Computed values

## InAlSb2 in Pmmn
DFT-HSE06 results
remark: doubtful: it relaxed to a cell whose proportions differ from the given one's by over 8%
cell volume per atom: 25.1 A^3/atom

## monoclinic AgHg2InTe3Se in #8
PET-MAD-S 1.6 (machine-learned potential) results
bulk elastic modulus: 40 GPa

## In4Al2NSb3As2 in Pm
PET-OMat-S (machine-learned potential) results
G_VRH: 24.24 GPa
Young's modulus E in the Hill approximation: 62.46 GPa
maximum phonon frequency at Γ (simulation cell): 463.0 1/cm
ΔE_mix vs. Pm In4Al2NSb5 and Pm In4Al2NAs5: -0.373 meV per atom
Poisson's ratio (Hill): 0.288
longitudinal wave velocity of the polycrystalline aggregate: 3.969 km s⁻¹

## baddeleyite-type TaNO, (001) biaxial strain, ε = -1%
DFT-HSE06 results
theoretical VBM–CBM gap: 3.03 eV
lab value: unstrained TaNO (P21/c): band gap = 2.4 eV (powder, metal-loaded photocatalyst)